Simulation summary

polar orthorhombic HfO2 (Pca2_1), interstitial N | HSE06 (remark: a lower state may be missing; a further charge may be stable; this method missed its lab check) | q_max (stable charge states): 3 e | lower end of the stable charge-state range: -3 e
beta-SiC, interstitial Ti | HSE06 (remark: a lower state may be missing; this method missed its lab check) | q_max (stable charge states): 4 e | lower end of the stable charge-state range: 0.00 e
1T-HfS2, interstitial Mg | DD-RSH-CAM (remark: a further charge may be stable; a lower state may be missing; this method missed its lab check) | q_max (stable charge states): 2 e | lower end of the stable charge-state range: 0.00 e
rutile (TiO2), interstitial Au | r2SCAN with HSE06 band edges (remark: a further charge may be stable; a lower state may be missing) | q_max (stable charge states): 5 e | lower end of the stable charge-state range: 1 e